HSEsol run on Sc3NiGa3Ge2 (10-10) surface [P-62m], 11.4 Å slab finished: DOS within ~0.2 eV of EF = 0.192 states/eV per atom
PBEsol run on VSn2 (101) surface [I4/mcm], 8.3 Å slab finished: DOS within ~0.2 eV of EF = 0.760 states/eV per atom
PBEsol run on IrAuSn4 (101) surface [P4/mmm], 7.5 Å slab finished: DOS within ~0.2 eV of EF = 0.429 states/eV per atom
vdW-DF3-opt1 run on Au5Ag4Zn [P4/mmm], (101) surface, 11.4 Å film (remark: doubtful) finished: DOS within ~0.2 eV of EF = 0.324 states/eV per atom
PBEsol run on Sc3CoIn2 [P4/mmm], (110) surface, 6.7 Å film finished: DOS within ~0.2 eV of EF = 1.054 states/eV per atom, largest on-site spin moment = 0.000 μ_B
rVV10 run on Hf2ZrS4Te2 [C2/m] finished: DOS within ~0.2 eV of EF = 0.137 states/eV per atom, polycrystalline shear modulus in the Voigt-Reuss-Hill approximation = 18.55 GPa, VRH-averaged elastic modulus E = 46.24 GPa, ν (Hill average) = 0.246
r2SCAN run on FeCo3Ge [Cmcm], (001) surface, 7.9 Å film finished: DOS within ~0.2 eV of EF = 0.568 states/eV per atom, spin polarization near the Fermi level = -32.13 %, largest on-site spin moment = 3.204 μ_B
PBEsol run on Ti4AgZn, (110) film, about 8 Å thick, with Cu for the outermost Ag finished: DOS within ~0.2 eV of EF = 0.995 states/eV per atom, spin polarization near the Fermi level = 15.51 %, largest on-site spin moment = 0.832 μ_B
HSE06 run on CoCr2Se4 (001) surface [C2/m], 10.9 Å slab finished: DOS within ~0.2 eV of EF = 0.149 states/eV per atom
LDA run on VSn [I4/mmm] finished: DOS within ~0.2 eV of EF = 0.804 states/eV per atom, mean carrier speed at the Fermi energy = 2.905 10⁵ m/s
HSE06 run on TiTaMoAl (110) surface [P4mm], 6.9 Å slab finished: DOS within ~0.2 eV of EF = 0.597 states/eV per atom
HSE06 run on Sc2HfPd3Ge3 [Amm2] finished: DOS within ~0.2 eV of EF = 0.419 states/eV per atom
PBEsol run on Ta2Ru3 [I4/mmm] finished: DOS within ~0.2 eV of EF = 0.729 states/eV per atom
PBEsol run on Cu2ZnAl2 [Pmmn] finished: DOS within ~0.2 eV of EF = 0.231 states/eV per atom, polycrystalline shear modulus in the Voigt-Reuss-Hill approximation = 52.34 GPa, VRH-averaged elastic modulus E = 136.1 GPa, ν (Hill average) = 0.300, polycrystalline longitudinal elastic wave velocity vl = 5.656 km/s, isotropic aggregate VS = 3.022 km/s
HSE06 run on ordered Zr0.5Ti0.5Pd (110) surface [P4/mmm], 8.7 Å slab finished: DOS within ~0.2 eV of EF = 0.780 states/eV per atom
HSE12s+SOC run on MgZrSb [I4/mmm], (001) surface, 22.1 Å film finished: DOS within ~0.2 eV of EF = 0.465 states/eV per atom